Calculated properties

Q: What does HSE06 give for ordered In0.6Al0.4As [R3m] (+4.5% uniaxial strain along [0001], other dimensions held)?
A: The calculated band gap is 0.6 eV.

Task: estimate the HSE06 result for Na3PSe4 [Pmn21].
Answer: volume 30 Å³/atom

Task: estimate the WC result for Pb2Sn2SSe3 [Pmm2] (-0.75% uniaxial strain along [010]).
Answer: volume 27 Å³/atom

Q: What does HSE06 give for AcCuSeO6 [P312] (on the lattice of AcCuTeO6)?
A: The mean distance to the nearest neighbour is 1.918 Å and the mean distance from the Se site to its 6 nearest neighbours is 1.808 Å.